First-principles data

We ran PBEsol on BaCaHf2O6 (Pmm2, no. 25) (remark: doubtful) and found that its hole mass (harmonic mean over directions) is 1.512 m_e.
When NbMo (Cmmm) is calculated with PBE, the lattice constant a is 3.229 Å, the lattice constant b is 4.598 Å, the lattice constant c is 4.527 Å, the density is 9.331 g/cm³ and the mean distance to the nearest neighbour is 2.780 Å.
When GeSiN2O (P21, no. 4) is calculated with r²SCAN, the energy of formation is -1.24 eV per atom.
We ran rVV10 on In8WSSe6 (P3m1) (at 1.5 GPa) and found that its density of states within about 0.4 eV of the Fermi level is 0.320 states/eV per atom.
When CoNi2Si6 (P-3m1, no. 164) is calculated with MACE-MPA-0 (machine-learned potential), the energy of formation is -0.41 eV per atom.
We ran SevenNet-0 (machine-learned potential) on ScCu2InO4 (P2/m, no. 10) (biaxial ε∥ = -1%, (001) plane) and found that its volume is 13.5 Å³ per atom.
We ran PBEsol on Cd2HgTe3 (I-4m2, no. 119) ((001) in-plane biaxial strain of -2.4%, no out-of-plane cell relaxation) (remark: doubtful: the gap is so narrow that the bands may be inverted) and found that its hole mass (harmonic mean over directions) is 0.057 m_e.
When Cd4SSeTe2 (P3m1) is calculated with r²SCAN, the calculated band gap is 0.60 eV.
We ran SCAN on RuFe2Pt (P4/mmm, no. 123) (remark: not the ground state) and found that its density of states within about 0.2 eV of the Fermi level is 1.229 states/eV per atom, its mean Fermi velocity is 2.586 10⁵ m/s, its spin polarisation near the Fermi level is -20.61 % and its largest spin moment on one atom is 3.217 μB.
We ran PET-OMat-S+D3(BJ) (machine-learned potential) on silver antimony diselenide (P3m1, no. 156) (under 4 GPa pressure) and found that its volume is 26.5 Å³ per atom.
We ran PET-OMat-S (machine-learned potential) on AlBNP (P3m1) (-2% biaxial strain in the (0001) plane) (remark: without LO-TO splitting) and found that its top optical phonon is 872 cm⁻¹.
When W4SSe7 (P3m1) (+2.4% biaxial strain in the (0001) plane) is calculated with GFN1-xTB (tight binding), the volume is 19.4 Å³ per atom.
We ran WC on MgAg2 (Cmcm, no. 63) (under 8 GPa pressure) (remark: doubtful: this method may have relaxed the cell to another structure than the given one) and found that its lowest optical phonon at the zone centre (negative if imaginary) is 43.26 cm⁻¹.
We ran PBE on RbKBi2O4 (C2, no. 5) and found that its volume is 21.7 Å³ per atom.
When cubic sodium wolframate (biaxial ε∥ = +0.8%, (001) plane) is calculated with PBE, the density is 4.881 g/cm³, the mean distance to the nearest neighbour is 1.981 Å, the shortest distance from Na to its first shell of neighbours is 2.417 Å, the longest distance from Na to its first shell of neighbours is 2.456 Å and the strain normal to the (001) plane is -0.541 %.
When BaPd5 (P6/mmm) is calculated with r²SCAN, the volume is 19.4 Å³ per atom.
When Hg6Se5Te (R3) is calculated with LDA, the energy of formation is -0.17 eV per atom.
We ran HSE06@PBE on Pb2BiTaO6 (R-3, no. 148) (under uniaxial strain of +2% in the [11-20] direction) and found that its calculated smallest direct gap is 2.977 eV.
Experimentally, unstrained AgCl (Fm-3m) has a static permittivity of 11.1. When rock-salt silver monochloride (under uniaxial strain of +3% in the [001] direction) is calculated with r²SCAN+D4, the static permittivity is 11.6.
When a sheet of CdPb5O6 (+0.5% uniaxial strain in its plane, at right angles to a shortest lattice vector) is calculated with PBEsol (remark: doubtful), the electron affinity is 2.28 eV.
As measured, InSb (F-43m) has a band gap of 0.17 eV (ZnS type, 298 K). We ran HSE06 on zinc-blende InSb (F-43m) (remark: doubtful: the gap is so narrow that the bands may be crossed or inverted) and found that its calculated smallest direct gap is 0.097 eV.
When Ba2TiSnO6 (P4/mmm, no. 123) is calculated with r²SCAN (remark: doubtful: it includes the strain energy of another functional's geometry), the energy of formation is -2.94 eV per atom.
When Li2TaNbO6 (R3) (-1% biaxial strain in the (0001) plane) is calculated with PBEsol, the strain normal to the (0001) plane is 0.629 %.
When BST 50/50 (Pm, no. 6) is calculated with vdW-DF-cx (remark: doubtful), the hole mass (harmonic mean over directions) is 1.155 m_e.